At the r²SCAN level, interstitial O at the Σ3 (112)[1-10] symmetric tilt grain boundary in rock-salt TiN (most stable site, one solute atom per 0.88 nm²) shows a shortest O-Ti distance from the solute of 1.94 Å, a shortest O-N distance from the solute of 2.55 Å, a q<sub>Bader</sub> of the O solute of -1.26 e and a site volume of the O solute from Voronoi tessellation of 9.1 Å³.